Simulation summary

Formula	Space group	Case	Functional	Remark	Strain normal to the (0001) plane [%]
corundum-type In$_{2}$O$_{3}$	R$\bar{3}$c, #167	ε$_{biax}$ = +2% in the (0001) plane	DFT (PBE)	-	-1.925
Au4Ag5Sn3	P3m1	+2.4% biaxial strain in the (0001) plane	DFT (PBEsol)	-	-1.920
WNbS$_{2}$Se$_{2}$	P3m1, #156	ε$_{biax}$ = +1% in the (0001) plane	PBE+D3(BJ)	-	-0.257
TaCrS$_{4}$	P$\bar{6}$m2, #187	ε$_{biax}$ = +3% in the (0001) plane	rev-vdW-DF2	-	-1.025
Ga$_{2}$NAs	P3m1, #156	ε$_{biax}$ = -2.4% in the (0001) plane	DFT (r2SCAN)	-	1.220
Al$_{10}$CoTa	R$\bar{3}$, #148	ε$_{biax}$ = -2.4% in the (0001) plane	DFT (PBEsol)	-	1.399
ordered NiGe$_{0.25}$Si$_{0.75}$	R3, #146	ε$_{biax}$ = -2% in the (0001) plane	DFT (PBE)	-	2.362
hexagonal delafossite CuScO$_{2}$	-	ε$_{biax}$ = -1.6% in the (0001) plane	DFT (PBE)	-	0.860
ReMo$_{3}$S$_{4}$Se$_{4}$	P$\bar{6}$m2, #187	ε$_{biax}$ = +1% in the (0001) plane	PBE+D3(BJ)	-	-0.354
PtAu	R-3m	-0.8% biaxial strain in the (0001) plane	DFT (PBEsol)	-	0.974
Pt$_{2}$Si$_{3}$	P6$_{3}$/mmc, #194	ε$_{biax}$ = -2.25% in the (0001) plane	DFT (PBE)	-	1.494
ordered SnSe$_{0.2}$Te$_{0.8}$	R$\bar{3}$m, #166	ε$_{biax}$ = -0.5% in the (0001) plane	DFT (PBEsol)	-	0.526
ordered AlAs$_{0.5}$Sb$_{0.5}$	P3m1, #156	ε$_{biax}$ = -1% in the (0001) plane	DFT (PBEsol)	-	0.499
Na2Be3S4	P-6m2	+1.2% biaxial strain in the (0001) plane	DFT (PBEsol)	-	-0.524
InSc$_{2}$YN$_{4}$	R3m, #160	ε$_{biax}$ = -1.2% in the (0001) plane	DFT (PBEsol)	-	0.649
ordered Ga$_{0.8}$In$_{0.2}$N	R$\bar{3}$m, #166	ε$_{biax}$ = -0.5% in the (0001) plane	DFT (PBEsol)	-	0.196
AgK$_{5}$S$_{3}$	P$\bar{6}$2m, #189	ε$_{biax}$ = +0.5% in the (0001) plane	DFT (PBE)	-	-0.011
In4Al3P3As4	R3m	+0.5% biaxial strain in the (0001) plane	DFT (PBEsol)	-	-0.286
FeBiO$_{3}$	R3c, #161	ε$_{biax}$ = +1% in the (0001) plane	DFT (PBEsol)	not the ground state	-0.991
GaInSc$_{2}$O$_{6}$	R3, #146	ε$_{biax}$ = -1.5% in the (0001) plane	DFT (PBEsol)	-	1.469
ordered SnS$_{1.5}$Te$_{0.5}$	P3m1, #156	ε$_{biax}$ = +1.2% in the (0001) plane	PBE+D3(BJ)	-	-0.970
VMo$_{3}$S$_{4}$Se$_{4}$	P3m1, #156	ε$_{biax}$ = +1% in the (0001) plane	PBE+D3(BJ)	-	-0.379
Sn$_{3}$TiS$_{4}$Te$_{4}$	R3m, #160	ε$_{biax}$ = -1.6% in the (0001) plane	DFT (PBEsol)	-	1.373
CdGeO$_{3}$	R$\bar{3}$c, #167	ε$_{biax}$ = +1% in the (0001) plane	DFT (PBEsol)	-	-0.677